Simulation summary

## interstitial H in amorphous In-W-O with an In/W atomic ratio of 14/1, q = +1, O–H group with O–In = 2.23, 2.23, 2.42 Å and H···O = 2.77 Å to the next O
DFT-r2SCAN results
remark: a learned potential made the glass; this method's wavenumbers just missed their lab check
harmonic O-H stretch wavenumber: 3719 cm-1
O-H bond length: 0.969 Å
Bader charge of H: 0.59 e

## ZrCp(NMe2)3 adsorbed on the bare Ru(0001) surface, intact molecule, surface coverage 0.99 nm^-2
r2SCAN+rVV10 results
remark: partly dissociated, with a bond stretched by over 18%
deformation energy of the adsorbate: 4.36 eV
interaction energy of the deformed adsorbate and surface: -8.79 eV